compound & symmetry & case & method & result & expt. \\
\hline
Yb2Ag3RuSi4 & C222 & - & DFT (r2SCAN) & density ρ 8.229 g/cm³; mean NN distance 2.547 Å; a-axis length 5.846 Å; unit-cell edge length b 10.44 Å; length of lattice vector c 5.839 Å; avg. distance from Ru to its 4 NNs 2.402 Å & - \\
As₂S₂Se & R3m & - & r²SCAN+D3(BJ) & density ρ 4.629 g/cm³; mean NN distance 2.566 Å; a-axis length 3.655 Å; length of lattice vector c 27.25 Å; mean bond length between the As site and its 6 nearest neighbours 2.611 Å & - \\
CsRbPdCuCl₆ & I4̄m2 & - & DFT (r2SCAN) & density ρ 4.037 g/cm³; mean NN distance 2.574 Å; a-axis length 7.058 Å; length of lattice vector c 9.927 Å; avg. distance from Cs to its 12 NNs 3.526 Å; avg. distance from Rb to its 12 NNs 3.526 Å & - \\
AgPF₄ & P4/mmm & - & DFT (r2SCAN) & density ρ 4.784 g/cm³; mean NN distance 2.202 Å; a-axis length 3.559 Å; length of lattice vector c 5.889 Å; mean bond length between the P site and its 8 nearest neighbours 2.144 Å & - \\
CaZnGa₂Si & Imm2 & - & DFT (r2SCAN) & density ρ 4.799 g/cm³; mean NN distance 2.620 Å; a-axis length 4.184 Å; unit-cell edge length b 4.371 Å; length of lattice vector c 10.33 Å; mean bond length between the Zn site and its 4 nearest neighbours 2.548 Å & - \\
Eu4MgSe2Te3 & R3m & - & DFT-PBEsol & density ρ 6.750 g/cm³; mean NN distance 3.022 Å; a-axis length 4.330 Å; length of lattice vector c 53.31 Å; mean bond length between the Eu site and its 6 nearest neighbours 3.107 Å & - \\
manganese phosphide (MnP) & Cmcm & - & DFT (r2SCAN) & density ρ 6.297 g/cm³; mean NN distance 2.217 Å; a-axis length 2.940 Å; unit-cell edge length b 7.831 Å; length of lattice vector c 3.937 Å; mean bond length between the P site and its 2 nearest neighbours 2.217 Å & MnP (Pnma): density = 5.706 g/cm³ (X-ray) \\
Sn4Si3GeSe12 & P1 & - & r²SCAN+rVV10 & density ρ 4.796 g/cm³; mean NN distance 2.379 Å; a-axis length 7.088 Å; unit-cell edge length b 7.546 Å; length of lattice vector c 10.60 Å; avg. distance from Ge to its 4 NNs 2.367 Å & - \\
Hf4Si3GeS4 & I-42m & - & r²SCAN+rVV10 & density ρ 8.298 g/cm³; mean NN distance 2.600 Å; a-axis length 5.013 Å; length of lattice vector c 15.91 Å; mean bond length between the Hf site and its 9 nearest neighbours 2.727 Å & - \\
NbPt4 & I4/m & - & DFT (r2SCAN) & density ρ 18.58 g/cm³; mean NN distance 2.776 Å; a-axis length 6.305 Å; length of lattice vector c 3.927 Å; mean bond length between the Pt site and its 12 nearest neighbours 2.807 Å & - \\
LuHBrI & P63mc & - & HSE06+D3 & density ρ 6.693 g/cm³; mean NN distance 2.585 Å; a-axis length 3.828 Å; length of lattice vector c 14.96 Å; mean bond length between the Lu site and its 3 nearest neighbours 2.211 Å & - \\
Lu₂Sc₄Bi₃Te₃ & C2/m & - & DFT (r2SCAN) & density ρ 7.843 g/cm³; mean NN distance 2.985 Å; a-axis length 7.373 Å; unit-cell edge length b 12.75 Å; length of lattice vector c 7.359 Å; lattice angle β of the conventional cell 109.6 degrees & - \\
titanium ditelluride (TiTe₂) & Pbcn & - & DFT (r2SCAN) & density ρ 6.074 g/cm³; mean NN distance 2.704 Å; a-axis length 6.161 Å; unit-cell edge length b 7.979 Å; length of lattice vector c 6.742 Å; avg. distance from Ti to its 6 NNs 2.766 Å & TiTe2 (P-3m1): density = 6.24 g/cm³ \\
NbPtGa & F-43m & -1% uniaxial strain along [001] & DFT (r2SCAN) & density ρ 10.88 g/cm³; mean NN distance 2.607 Å; shortest Ga nearest-neighbour distance 2.607 Å; maximum first-shell Ga–neighbour separation r_max 2.607 Å; mean transverse strain ε_trans 0.373 % & - \\
WC-type ZrSe & - & - & DFT (r2SCAN) & density ρ 7.022 g/cm³; mean NN distance 2.749 Å; a-axis length 3.580 Å; length of lattice vector c 3.625 Å; mean bond length between the Se site and its 6 nearest neighbours 2.749 Å & - \\
Mg₂Zn₂S₃Te & Cmmm & - & DFT-PBEsol & density ρ 4.525 g/cm³; mean NN distance 2.580 Å; a-axis length 7.464 Å; unit-cell edge length b 10.87 Å; length of lattice vector c 3.648 Å; mean bond length between the Zn site and its 6 nearest neighbours 2.648 Å & - \\
Li₂AgPSe₄ & I4̄2m & - & DFT (r2SCAN) & density ρ 4.185 g/cm³; mean NN distance 2.354 Å; a-axis length 5.893 Å; length of lattice vector c 10.71 Å; avg. NN distance (Se) 2.221 Å & - \\
W2GaC & Cm & - & DFT (r2SCAN) & density ρ 14.22 g/cm³; mean NN distance 2.274 Å; avg. distance from Ga to its 12 NNs 2.876 Å & - \\
Sc2BiAs & R-3m & - & DFT (r2SCAN) & density ρ 6.554 g/cm³; mean NN distance 2.822 Å; a-axis length 4.026 Å; length of lattice vector c 20.24 Å; mean bond length between the Bi site and its 6 nearest neighbours 2.984 Å & - \\
Ag₄C₂SO₅ & Pm & - & DFT (r2SCAN) & density ρ 5.647 g/cm³; mean NN distance 1.650 Å; a-axis length 3.374 Å; unit-cell edge length b 9.666 Å; length of lattice vector c 5.131 Å; lattice angle β of the conventional cell 94.27 degrees & - \\
FeCd₂ & Cmcm & - & DFT (r2SCAN) & density ρ 8.720 g/cm³; mean NN distance 2.780 Å; a-axis length 2.891 Å; unit-cell edge length b 16.12 Å; length of lattice vector c 4.586 Å; mean bond length between the Cd site and its 12 nearest neighbours 2.989 Å & - \\
Na3AgBr3I & Cm & - & DFT (r2SCAN) & density ρ 3.171 g/cm³; mean NN distance 2.777 Å; a-axis length 9.464 Å; unit-cell edge length b 9.370 Å; length of lattice vector c 7.887 Å; lattice angle β of the conventional cell 125.5 degrees & - \\
NiPt₄Al₅ & P4/mmm & - & DFT (r2SCAN) & density ρ 11.64 g/cm³; mean NN distance 2.610 Å; a-axis length 3.004 Å; length of lattice vector c 15.39 Å; avg. 1NN shell distance (Pt site) 2.751 Å & - \\
SrLi₂ & P6/mmm & - & DFT-PBEsol & density ρ 1.722 g/cm³; mean NN distance 3.231 Å; a-axis length 5.225 Å; length of lattice vector c 4.140 Å; mean bond length between the Li site and its 3 nearest neighbours 3.017 Å & - \\